Computed values

## Ag3Cr3TiS8 [Cm]
r²SCAN results
K/G: 2.93
speed of sound (longitudinal): 4.57 km/s
shear-wave speed cs: 2.21 km/s
average speed of sound: 2.49 km/s
θD: 277 K
κ_min: 0.70 W m-1 K-1

## LaMg4Zn2 [Cmmm, No. 65]
r²SCAN results
remark: metallic, and in good metals electrons carry most of the heat
K/G: 2.67
speed of sound (longitudinal): 4.35 km/s
shear-wave speed cs: 2.18 km/s
average speed of sound: 2.44 km/s
θD: 257 K
κ_min: 0.60 W m-1 K-1

## BaSr2Ca [Pmm2, No. 25]
r²SCAN results
remark: metallic, and in good metals electrons carry most of the heat
K/G: 2.27
speed of sound (longitudinal): 2.64 km/s
shear-wave speed cs: 1.39 km/s
average speed of sound: 1.56 km/s
θD: 122 K
κ_min: 0.21 W m-1 K-1

## Y4CoSe3 [P2/c, No. 13]
r²SCAN results
K/G: 1.61
speed of sound (longitudinal): 4.74 km/s
shear-wave speed cs: 2.76 km/s
average speed of sound: 3.06 km/s
θD: 315 K
κ_min: 0.68 W m-1 K-1